According to harmonic transition-state theory on RPBE//rev-vdW-DF2, the dissociation of adsorbed O2 into 2 O adatoms on Rh(211) at a Cp coverage of 1.7 nm⁻² (1.78 nm² cell) (remark: the search may have missed a lower arrangement of the layer; any barrier to entering the layer is left out) has a log10 of the probability of reaction per impinging gas molecule at 300 °C, provided the layer does not block it of 0.0.

At the harmonic transition-state theory on RPBE//rev-vdW-DF2 level, the reaction Al(C2H5)3* → Al(C2H5)2* + C2H5* on Al-terminated γ-TiAl(110) precovered with 2.9 CH3CH(CH3)O per nm² (1.37 nm² cell) (remark: the saddle has no imaginary mode on a rigid slab; any barrier to entering the layer is left out; may be too fast, as any rise to the separated fragments isn't counted) shows a log10 of the probability of reaction per impinging gas molecule at 300 °C, provided the layer does not block it of -20.4.

According to harmonic transition-state theory on r²SCAN+rVV10//rev-vdW-DF2, the reaction Ru(C6H6)(chd)* → Ru(C6H6)* + chd* on Ru(10-15) precovered with 5.9 CO per nm² (1.69 nm² cell, chd: 1,3-cyclohexadiene) (remark: the same calculation in rev-vdW-DF2 missed its lab check on clean surfaces' barriers; the barrier may be too high, as the path starts above the reactants' lowest state; any barrier to entering the layer is left out; DFT didn't follow the whole path; may be too fast, as any rise to the separated fragments isn't counted) has a log10 of the probability of reaction per impinging gas molecule at 300 °C, provided the layer does not block it of 0.0.

At the harmonic transition-state theory on optB88-vdW//rev-vdW-DF2 level, the reaction Ni(dmap)2* → Ni(CH3N(CH3)CH2C(CH3)O)(dmap)* + H* on Al/Ni-terminated NiAl(110) precovered with 4.9 Al(CH3) per nm² (1.64 nm² cell, dmap: 1-dimethylamino-2-propoxide) (remark: the same calculation in rev-vdW-DF2 missed its lab check on clean surfaces' barriers; the barrier may be too high, as the path starts above the reactants' lowest state; any barrier to entering the layer is left out) shows a log10 of the probability of reaction per impinging gas molecule at 300 °C, provided the layer does not block it of -2.6.

According to harmonic transition-state theory on r²SCAN+rVV10//rev-vdW-DF2, the reaction Co(iPr-amd)2* → Co(CH3CH(CH3)NC(CH2)NCH(CH3)CH3)(iPr-amd)* + H* on Si-terminated CoSi2(111) precovered with 4.0 I per nm² (1.49 nm² cell, iPr-amd: N,N'-diisopropylacetamidinate) (remark: the same calculation in rev-vdW-DF2 missed its lab check on clean surfaces' barriers; any barrier to entering the layer is left out; may be too fast, as any rise to the separated fragments isn't counted; may be bound too weakly, as this method favours another spin) has a log10 of the probability of reaction per impinging gas molecule at 300 °C, provided the layer does not block it of -13.0.

At the harmonic transition-state theory on RPBE//rev-vdW-DF2 level, the elementary step Si3H8* → SiH3SiH2SiH2* + H* on NiSi2(111) (Si termination) with CO pre-adsorbed at 7.8 per nm² (1.15 nm² cell) (remark: the layer has a lower arrangement that the search missed; the surface itself rearranges; counts from the reactant's rearranged layer; the top may be too high, as its layer is in a higher form than the reactant's; the layer is metastable; any barrier to entering the layer is left out) shows a log10 of the probability of reaction per impinging gas molecule at 300 °C, provided the layer does not block it of -19.9.

At the harmonic transition-state theory on r²SCAN+rVV10//rev-vdW-DF2 level, the decomposition of H2O* to OH* + H* over silicon-terminated Mo3Si(110) with preadsorbed oxygen (17.7 atoms/nm²) (1.35 nm² cell) (remark: the same calculation in rev-vdW-DF2 missed its lab check on clean surfaces' barriers; the layer has a lower arrangement that the search missed; the barrier may be far too high, as the path may not begin at the reactant's lowest pose; the surface itself rearranges; counts from the reactant's rearranged layer; the top may be too high, as its layer is in a higher form than the reactant's; may include a further rebuilding of the surface; only an estimate, as no saddle converged; may be too fast, as any rise to the separated fragments isn't counted) shows a log10 of the probability of reaction per impinging gas molecule at 300 °C, provided the layer does not block it of -11.4.

According to harmonic transition-state theory on r²SCAN+rVV10//rev-vdW-DF2, CH3CH2OH(ads) → CH2CH2OH(ads) + H(ads) on Mo(110) at a C6H6 precoverage of 1.7 nm⁻² (1.75 nm² cell) (remark: the same calculation in rev-vdW-DF2 missed its lab check on clean surfaces' barriers; any barrier to entering the layer is left out) has a log10 of the probability of reaction per impinging gas molecule at 300 °C, provided the layer does not block it of -2.2.

At the harmonic transition-state theory on RPBE//rev-vdW-DF2 level, the reaction CH3CH2OH* → CH3CHOH* + H* on Ir(111) precovered with 1.9 (EtCp) per nm² (1.61 nm² cell) (remark: any barrier to entering the layer is left out) shows a log10 of the probability of reaction per impinging gas molecule at 300 °C, provided the layer does not block it of -8.9.

According to harmonic transition-state theory on optB88-vdW//rev-vdW-DF2, the decomposition of SiHCl3* into SiCl3* and H* over Si-terminated C54 TiSi2(111) with CH3CH(CH3)O preadsorbed at 4.4 × 10¹⁴ cm⁻² (1.36 nm² cell) (remark: the same calculation in rev-vdW-DF2 missed its lab check on clean surfaces' barriers; the layer has a lower arrangement that the search missed; the barrier may be too high, as the path starts above the reactants' lowest state; the surface itself rearranges; counts from the reactant's rearranged layer; the top may be too high, as its layer is in a higher form than the reactant's; the search may have missed a lower arrangement of the layer; the barrier may be too low, as DFT didn't follow the whole path; may be too fast, as any rise to the separated fragments isn't counted) has a log10 of the probability of reaction per impinging gas molecule at 300 °C, provided the layer does not block it of -12.8.

At the harmonic transition-state theory on optB88-vdW//rev-vdW-DF2 level, the reaction SiH3CH3* → CH3* + SiH3* on Si-terminated TaSi2(10-12) precovered with 7.9 CH3 per nm² (1.53 nm² cell) (remark: the same calculation in rev-vdW-DF2 missed its lab check on clean surfaces' barriers; the layer has a lower arrangement that the search missed; the barrier may be too high, as the path starts above the reactants' lowest state; the surface itself rearranges; counts from the reactant's rearranged layer; the top may be too high, as its layer is in a higher form than the reactant's; further bonds break past the saddle) shows a log10 of the probability of reaction per impinging gas molecule at 300 °C, provided the layer does not block it of -22.6.

According to harmonic transition-state theory on RPBE//rev-vdW-DF2, cleavage of AlCl3* into AlCl2* and Cl* on Al3Sc(111) with Al/Sc termination and 3.0 preadsorbed Cp per nm² (2.03 nm² cell) (remark: the saddle has no imaginary mode on a rigid slab; the surface itself rearranges; may include a further rebuilding of the surface; may be too fast, as any rise to the separated fragments isn't counted) has a log10 of the probability of reaction per impinging gas molecule at 300 °C, provided the layer does not block it of -8.7.

At the harmonic transition-state theory on RPBE//rev-vdW-DF2 level, cleavage of MoO2Br2* into MoOBr2* + O* on a tetragonal MoSi2(112) slab terminated by Si and pre-covered by 6.5 CH3 per nm² (1.24 nm² cell) (remark: the layer has a lower arrangement that the search missed; the saddle has no imaginary mode on a rigid slab; the surface itself rearranges; the layer rearranges into a higher form than its reference, and a lower one may exist; may include a further rebuilding of the surface; may be too fast, as any rise to the separated fragments isn't counted) shows a log10 of the probability of reaction per impinging gas molecule at 300 °C, provided the layer does not block it of -21.3.

According to harmonic transition-state theory on optB88-vdW//rev-vdW-DF2, the reaction Ni(CH2CHCH2)2* → Ni(CH2CHCH2)(CH2CHCH)* + H* on Ni/Si-terminated NiSi(111) precovered with 5.2 Cl per nm² (1.16 nm² cell) (remark: the same calculation in rev-vdW-DF2 missed its lab check on clean surfaces' barriers; the barrier may be too high, as the path starts above the reactants' lowest state; the layer rearranges into a higher form than its reference, and a lower one may exist; the search may have missed a lower arrangement of the layer; may be too fast, as any rise to the separated fragments isn't counted) has a log10 of the probability of reaction per impinging gas molecule at 300 °C, provided the layer does not block it of -2.1.

According to harmonic transition-state theory on optB88-vdW//rev-vdW-DF2, the dissociation of adsorbed WCl5 into adsorbed WCl4 and Cl on W-covered, Si-terminated tetragonal WSi2(112) (18.5 W nm⁻²) (1.24 nm² cell) (remark: the same calculation in rev-vdW-DF2 missed its lab check on clean surfaces' barriers; the layer is metastable; the saddle is mainly another motion than the bond's breaking; may be too fast, as any rise to the separated fragments isn't counted; further bonds break past the saddle) has a reactive sticking coefficient at 300 °C (log10) of 0.0.

At the harmonic transition-state theory on rev-vdW-DF2 level, the reaction Ru(Me-amd)2(CO)2* → Ru(Me-amd)(CO)2* + Me-amd* on Al-terminated RuAl(100) precovered with 22.3 Ru per nm² (1.61 nm² cell, Me-amd: N,N'-dimethylacetamidinate) (remark: this method missed its lab check on clean surfaces' barriers; the surface itself rearranges; the layer rearranges into a higher form than its reference, and a lower one may exist; the search may have missed a lower arrangement of the layer; no saddle, as the path falls straight to the products; may be too fast, as any rise to the separated fragments isn't counted) shows a reactive sticking coefficient at 300 °C (log10) of 0.0.

According to harmonic transition-state theory on rev-vdW-DF2, the reaction Si3H8* → SiH3SiH2SiH2* + H* on Co/Si-terminated CoSi(100) precovered with 3.2 Me-amd per nm² (1.56 nm² cell, Me-amd: N,N'-dimethylacetamidinate) (remark: this method missed its lab check on clean surfaces' barriers; the layer has a lower arrangement that the search missed) has a log10 of the probability of reaction per impinging gas molecule at 300 °C, provided the layer does not block it of -2.2.

At the harmonic transition-state theory on rev-vdW-DF2 level, the reaction SiH3N(CH3)2* → N(CH3)2* + SiH3* on Si-terminated MnP-type RhSi(011) (axes b < a < c) precovered with 3.8 PF3 per nm² (1.58 nm² cell) (remark: this method missed its lab check on clean surfaces' barriers; the barrier may be far too high, as the path may not begin at the reactant's lowest pose; only an estimate, as no saddle converged; may be too fast, as any rise to the separated fragments isn't counted) shows a log10 of the probability of reaction per impinging gas molecule at 300 °C, provided the layer does not block it of -2.4.

According to harmonic transition-state theory on rev-vdW-DF2, the reaction AlCpI2* → AlCpI* + I* on Al/Co-terminated CoAl(110) (remark: this method missed its lab check on barriers; close to its periodic image, so may depend on the cell's size) has a reactive sticking coefficient at 300 °C (log10) of 0.0.

According to harmonic transition-state theory on rev-vdW-DF2, the elementary step SiHCl3* → SiHCl2* + Cl* on NbSi2(10-12) (Si termination) with CH3 pre-adsorbed at 7.8 per nm² (1.53 nm² cell) (remark: this method missed its lab check on clean surfaces' barriers; the barrier may be too high, as the path starts above the reactants' lowest state; the surface itself rearranges; the layer rearranges into a higher form than its reference, and a lower one may exist; may include a further rebuilding of the surface; the barrier may be too low, as DFT didn't follow the whole path) has a log10 of the probability of reaction per impinging gas molecule at 300 °C, provided the layer does not block it of -22.1.